DFT results

With r²SCAN+rVV10, we obtain for AlZnHgCuTe4(103) surface (I-4) a γ_surf of 0.5 J/m².